{"compound": "SiSe₂ (100)/TiO₂ (100) [P4₂/mnm] junction", "method": "r2SCAN+rVV10", "work of separation per unit area [J m-2]": 0.160, "shortest interfacial contact distance [Å]": 3.08, "interface dipole Δ [eV]": -0.231}
{"compound": "B1 yttrium monobismuthide(100) surface", "method": "r2SCAN+rVV10", "work function φ [eV]": 4.00}